First-principles data

Within PBEsol ΔSCF on HSE06+D3(BJ) geometries, a Hf atom (bonded to 5 O at 1.99 to 2.18 Å and 1 Hf at 3.56 Å; 2.0 Å from the defect's centre; 5.1 Å into the amorphous HfO2 from the interface) at an O vacancy (charge +1; spin moment 1 μB; 3.2 Å into the amorphous HfO2 from the interface) in a stack of HfO2 (amorphous) on WS2 (monolayer) (remark: atoms' shifts narrowly missed their lab check; one small model of the interface; the frozen core made Hf's shifts 21% too large in test molecules) is found to have an initial-state Hf 4f CLS vs. the mean line of the defect-free a-HfO2 interior of 0.35 eV and a Hf 4f CLS, screening part (ref. mean line inside defect-free a-HfO2) of -0.23 eV.

Within r2SCAN ΔSCF, an Al atom occupying a Hf lattice site complexed with a F atom occupying an O lattice site (Al_Hf–F_O) in ordered Hf0.5Zr0.5O2 in Pc, monoclinic (polar orthorhombic phase, Hf and Zr in alternate (001) planes, charge -2, on the O site with 2 Hf at 2.04 to 2.13 Å and 1 Zr at 2.17 Å, atom: Hf with 6 O at 2.01 to 2.25 Å and 1 F at 2.37 Å, 2.4 Å from the defect) (remark: such values missed their lab check, which had only other elements; the frozen core may make Hf's shifts 10 to 20% too large) is found to have an initial-state component of the hafnium 4f XPS chemical shift, referenced to the defect-free host of -0.01 eV.